DFT results

crystal & symmetry & theory & remark & computed band gap [eV] \\
\hline
NdPdScSe$_{3}$ & P2$_{1}$/m, monoclinic & HSE06 & 4f levels left out & 0.0 \\
BiFe(SeO$_{3}$)$_{3}$ & P2$_{1}$2$_{1}$2$_{1}$, orthorhombic & HSE06 & - & 3.6 \\
K$_{2}$TlAlO$_{4}$ & I-4, tetragonal & HSE06 & - & 3.3 \\
InSb$_{2}$O$_{4}$Br & P4/mmm, tetragonal & r2SCAN & - & 1.4 \\
Hf$_{2}$ZrAu$_{4}$Sn$_{4}$ & I-42m, tetragonal & HSE06 & - & 0.6 \\
Fr$_{2}$GaF$_{5}$ & P4/mmm, tetragonal & HSE06 & - & 7.2 \\
BaGa$_{2}$B$_{2}$O$_{7}$ & Cmcm, orthorhombic & HSE06 & - & 6.0 \\
MgFeRhO$_{4}$ & P4$_{1}$22, tetragonal & r²SCAN+U & - & 1.3 \\
Pb(SH)$_{2}$ & Pm, monoclinic & HSE06 & - & 2.0 \\
NiAs$_{2}$O$_{6}$ & P-31m, trigonal & HSE06 & - & 4.6 \\
CuMg2AlSe4 & I-42m & HSE06 & - & 2.7 \\
Ta$_{2}$PdSe$_{7}$ & C2/m, monoclinic & r²SCAN+rVV10 & - & 0.0 \\
LiFeP$_{3}$O$_{9}$ & P2$_{1}$2$_{1}$2$_{1}$, orthorhombic & r²SCAN+U & - & 3.5 \\
Cs4SrNp3O12 & Im-3m & HSE06 & - & 3.3 \\
Cs3Sm2TbS6 & C2/m & HSE06 & 4f levels left out & 3.0 \\
Sr$_{3}$P$_{3}$N$_{7}$ & P2/c, monoclinic & GW (G₀W₀@r²SCAN) & - & 5.2 \\